First-principles data

Fe₄Cu₃CdO₁₂ [Im3̄], neutral Fe vacancy defect, 40-atom supercell by DFT-PBEsol → density of states within about 0.4 eV of the Fermi energy 0.433 states/eV per atom, near-EF spin polarization -25.94 %, net μ_spin per cell 13.47 Bohr magnetons, maximum site-projected spin moment 1.683 Bohr magnetons
Sc₄BiSbS₂ [C2/c] by DFT-r2SCAN → density of states within about 0.4 eV of the Fermi energy 0.479 states/eV per atom, Sc₂SbS–Sc₂BiS mixing energy (Pmmn endmembers as reference) 1.522 meV per atom
SrCo₂C₂ [I4/mmm] by DFT-HSE06 → density of states within about 0.4 eV of the Fermi energy 0.164 states/eV per atom
Pd5CuAs [P4/mmm], Ge substituting for As, 1 in 4 by DFT-PBEsol → density of states within about 0.4 eV of the Fermi energy 0.668 states/eV per atom
TaIrAl [P6̄2m], Mn incorporated on the Ir sublattice (next to 6 Al, 2 Ir and 3 Ta), 1/9 substitution by v2-sregTM → density of states within about 0.4 eV of the Fermi energy 0.400 states/eV per atom
NiCuZnAl [P4mm] by BLYP → density of states within about 0.4 eV of the Fermi energy 0.336 states/eV per atom
Ti₄Co₇Ge₆ [Im3̄m], Li incorporated on the Co sublattice (6-fold site), 1/14 substitution by DFT-PBEsol → density of states within about 0.4 eV of the Fermi energy 0.820 states/eV per atom
YCuMnGe₂ [I4̄m2], neutral antisite Ge on the Mn sublattice, 25-atom supercell by DFT-PBEsol → density of states within about 0.4 eV of the Fermi energy 0.498 states/eV per atom, near-EF spin polarization -23.44 %, net μ_spin per cell 10.88 Bohr magnetons, maximum site-projected spin moment 2.621 Bohr magnetons
TaFe₄Zn [F4̄3m], neutral Zn vacancy defect, 24-atom supercell by OFR2 → density of states within about 0.4 eV of the Fermi energy 0.698 states/eV per atom, near-EF spin polarization 0.00 %, net μ_spin per cell 24.94 Bohr magnetons, maximum site-projected spin moment 1.863 Bohr magnetons
TiPdNi₄ [F4̄3m] by OFR2 → density of states within about 0.4 eV of the Fermi energy 1.101 states/eV per atom
Mo3Rh5 [Amm2], W substituting for Mo (site 3 of 3), 1 in 12 by DFT-PBEsol → density of states within about 0.4 eV of the Fermi energy 0.779 states/eV per atom
Hf2TaNb3C6 [P-3m1], neutral Ta-on-Hf antisite, 36-atom cell by TM → density of states within about 0.4 eV of the Fermi energy 0.315 states/eV per atom
Sc₅Ir₃ [P1̄] by DFT-HSE06 → density of states within about 0.4 eV of the Fermi energy 0.489 states/eV per atom
MoIr₂Co [Amm2] by HSE03 → density of states within about 0.4 eV of the Fermi energy 0.444 states/eV per atom, near-EF spin polarization 20.27 %, maximum site-projected spin moment 2.061 Bohr magnetons
Ti4O5 [I4/m], Cd substituting for Ti, 6.25% Cd by HSE12s → density of states within about 0.4 eV of the Fermi energy 0.187 states/eV per atom
Pd₃AuTe₈ [C2/m] by DFT-PBEsol → density of states within about 0.4 eV of the Fermi energy 0.486 states/eV per atom
Cu3Au-type Pt₃Sn by r2SCAN+SOC → density of states within about 0.4 eV of the Fermi energy 0.323 states/eV per atom
CoNi₂Cu₂ [P3̄m1] by HSEsol (remark: doubtful: the cells may be in different spin or electronic states, so their differences needn't come from the stated change) → density of states within about 0.4 eV of the Fermi energy 0.451 states/eV per atom, near-EF spin polarization -54.32 %, maximum site-projected spin moment 2.146 Bohr magnetons
TiWNiCu [P4mm], Zr incorporated on the Ti sublattice, 25% Zr doping by WC (remark: doubtful: the average over energy may be far from the value at the Fermi level itself, and can even change the other way) → density of states within about 0.4 eV of the Fermi energy 0.886 states/eV per atom
Mg₃Ag₃Sn [P6₃/m] by DFT-HSE06 → density of states within about 0.4 eV of the Fermi energy 0.233 states/eV per atom
YRh₂Sn [P6₃/mmc] by HSE12 → density of states within about 0.4 eV of the Fermi energy 0.446 states/eV per atom
Pd₈Zn₂Se [P4/mmm], neutral antisite Pd on the Se sublattice, 44-atom supercell by DFT-PBEsol → density of states within about 0.4 eV of the Fermi energy 0.778 states/eV per atom
HfTaSe3Te [P3m1], neutral Ta-on-Hf antisite, 24-atom cell by DFT-r2SCAN → density of states within about 0.4 eV of the Fermi energy 0.432 states/eV per atom
LuB2C [Pbam] by r2SCAN+SOC → density of states within about 0.4 eV of the Fermi energy 0.170 states/eV per atom